compound & case & functional & remark & quadrupole coupling C_Q of ¹⁷O [MHz] & field-gradient asymmetry η \\
\hline
non-crystalline Ga-Zn oxide of metal composition Ga:Zn = 1:5 & O atom (of a hydroxyl; neighbours Ga at 1.93 Å (which has 4 O), Zn at 2.07 Å (4 O), Zn at 2.31 Å (5 O); H at 0.969 Å; 0.97 Å from the defect) at interstitial H (charge +1; as a hydroxyl; nearest metals Ga at 2.5 Å, Zn at 2.6 Å, Zn at 2.9 Å, Zn at 2.9 Å and Zn at 3.0 Å) & LAK on r²SCAN geometries & such values missed their lab check; a learned potential made the glass & -7.03 & 0.46 \\